Computed values

r²SCAN+rVV10 predicts that hexagonal BN (space group P-6m2, No. 187) (+3% equibiaxial strain in (0001)) has a strain perpendicular to the (0001) plane of 0.106 %.